Calculated properties

* lanthanum iridium silver antimonide La2IrAgSb2 (space group R3m), Mg(Ag), 1 in 4: GGA-PBE theoretical gap between filled and empty levels 0.000 eV
* gallium monoselenide, neutral Ga(Se) in a sheet, 36-atom cell: HSEsol theoretical widest gap near the Fermi level 0.965 eV, theoretical gap between filled and empty levels 0.205 eV, largest spin moment on one atom 0.169 μB